Calculated properties

## ScRuRhIn (space group Pmmm)
r2SCAN results
ħΩ_p: 4.7 eV
rms electron speed at E$_{F}$: 0.55 ×10⁶ m/s
logarithmic average phonon frequency ω$_{log}$: 16 meV
α²F(ω)/ω-weighted RMS phonon energy: 19 meV
product λ⟨ω²⟩ of electron-phonon coupling strength and mean-square phonon energy: 57 meV²
phonon energy at 50% of the integrated e-ph coupling strength λ: 16 meV

## cesium silver niobium selenide (Cs2AgNbSe4) (space group Fddd)
r²SCAN+rVV10 results
maximum phonon frequency: 323 cm⁻¹
highest LO phonon frequency at Γ: 323 cm⁻¹
DOS-weighted average phonon frequency ω$_{av}$: 119 cm⁻¹
θ$_{D}$ (from mean phonon frequency): 228 K
widest phononic band gap: 71 cm⁻¹
zero-point energy (ZPE): 22.1 meV atom⁻¹

## W$_{3}$MoSe$_{2}$S$_{6}$ (space group P3m1)
r²SCAN and r²SCAN+rVV10 results
high-frequency relative permittivity: 11.3
ionic permittivity: 0.07
refractive index: 3.36
birefringence Δn: 1.344
R (below E$_{g}$): 0.293
α$_{e}$: 41.5 Å³ per formula unit

## MgFeIrO$_{6}$ (space group P-31c), temperature: 300 K
r²SCAN+U results
remark: metallic, and in good metals electrons carry most of the heat; the lattice part leaves out scattering by electrons, so may be too high
single-grain lattice thermal conductivity κ$_{l}$ (a axis, 100 nm grain): 3.9 W m⁻¹ K⁻¹
lattice contribution to the thermal conductivity along b within one grain of size 100 nm: 3.9 W m⁻¹ K⁻¹
κ$_{L}$ along c in a single 100 nm grain: 3.6 W m⁻¹ K⁻¹